Computed values

With RPBE, we obtain for an O vacancy near the SiO2/GaN interface, polar faces of GaN (3.0 Å into the amorphous SiO2 from interface 1, the Ga face, (0001), of GaN against SiO2, total charge 0, reaction: among the atoms of Si-Si + a free H atom, a step that breaks Ga-O and forms Si-H) (remark: one path at one site in one model; not checked against measurements) an energy of the final state relative to the neutral site alone and a free H atom of -1.38 eV.